Simulation summary

formula & symmetry & case & method & result \\
\hline
TaNi3GeSi3 & Pm & - & GGA-PBEsol & theoretical density 8.081 g/cm^3; average nearest-neighbour interatomic distance 2.355 angstrom; unit-cell parameter a 5.662 angstrom; cell length b 2.901 angstrom; c-axis lattice parameter 6.432 angstrom; ∠(a, c) of the conventional cell 91.41 degrees \\
monoclinic TaVSe₅ & Pm & - & PET-MAD-S 1.6 (machine-learned potential) & K_0 17 GPa \\
trigonal LiCrS₂ & P-3m1 & with the lattice vectors of LiTiS₂ & r²SCAN & magnetization M 0.7 μ_B/atom \\
hexagonal AgSn & P6₃/mmc & - & DFT-LDA & density of states within about 0.2 eV of the Fermi energy 0.372 states/eV per atom \\